Calculated properties

According to DFT-PBEsol, CrIrAl₂ (space group Fm-3m, cubic) has a density of states within about 0.4 eV of the Fermi level of 0.695 states/eV per atom, a spin polarisation near the Fermi level of -67.52 % and a largest spin moment on one atom of 2.622 μB.

According to rVV10, the neutral Nb self-interstitial in Hf₃NbS₈ (space group P-3m1, trigonal) (36 atoms/cell) (remark: doubtful: the cells may differ in a second way, such as a distortion that only some of them made, so their differences needn't come from the stated change) has a density of states within about 0.4 eV of the Fermi level of 0.214 states/eV per atom.

According to BLYP, Ti₂TaVN₂ (space group P4mm, tetragonal) has a density of states within about 0.4 eV of the Fermi level of 0.532 states/eV per atom.

According to DFT-r2SCAN, Si on the Al site (3-fold site) in La₃Al₂I₂ (space group P-1, triclinic) (1 in every 8 substituted) has a density of states within about 0.4 eV of the Fermi level of 0.601 states/eV per atom.

At the HSE12s level, a neutral vacancy on the C sublattice (next to 6 W) in TaWC (space group P-3m1, trigonal) (48 atoms/cell) shows a density of states within about 0.4 eV of the Fermi level of 0.285 states/eV per atom.

According to HSE12s, neutral antisite In on the Al sublattice (site 2 of 3) in Sr₂Zn₃InAl₄ (space group P-4m2, tetragonal) (30 atoms/cell) has a density of states within about 0.4 eV of the Fermi level of 0.284 states/eV per atom.

According to DFT-HSE06, Mo₂RuNiSi₂ (space group R3m, rhombohedral) has a density of states within about 0.4 eV of the Fermi level of 0.351 states/eV per atom, a spin polarisation near the Fermi level of 79.86 % and a largest spin moment on one atom of 1.216 μB.

According to r²SCAN+rVV10, Pd on the Cu site (13-fold site) in Ni₂Cu₇ (space group P-62m, hexagonal) (14.3% Pd-doped) has a density of states within about 0.4 eV of the Fermi level of 0.705 states/eV per atom.

According to optB88-vdW, Te on the Se site in Bi₄SeS (space group P-3m1, trigonal) (1 in every 6 substituted) has a density of states within about 0.4 eV of the Fermi level of 0.497 states/eV per atom.

At the DFT-HSE06 level, a neutral vacancy on the As sublattice (site 2 of 4) in Ta₃MoAs₄P₄ (space group Cm, monoclinic) (36 atoms/cell) shows a density of states within about 0.4 eV of the Fermi level of 0.140 states/eV per atom.

At the DFT-PBEsol level, Pt₂Al₃ (space group P-3m1, trigonal) shows a density of states within about 0.4 eV of the Fermi level of 0.190 states/eV per atom.

According to DFT-r2SCAN, Co on the Fe site in Fe₂AlSi (space group P4/mmm, tetragonal) (1 in every 16 substituted) has a density of states within about 0.4 eV of the Fermi level of 0.750 states/eV per atom.

At the GAM level, a neutral vacancy on the Se sublattice in a sheet of Ta₂MoS₅Se (36 atoms/cell) shows a density of states within about 0.4 eV of the Fermi level of 0.460 states/eV per atom.

At the DFT-r2SCAN level, P substituting for Se (site 3 of 4) in Hf3VS4Se4 (space group Pm) (25% P) shows a density of states within about 0.4 eV of the Fermi level of 0.236 states/eV per atom, a spin polarisation near the Fermi level of 32.39 %, a net spin moment of the cell of 0.339 μB and a largest spin moment on one atom of 0.649 μB.

At the DFT (LDA) level, RhCuAl2 (space group Fm-3m) shows a density of states within about 0.4 eV of the Fermi level of 0.372 states/eV per atom.

At the DFT (LDA) level, Y₂RuPt₃Ga₄ (space group P-4m2, tetragonal) shows a density of states within about 0.4 eV of the Fermi level of 0.516 states/eV per atom.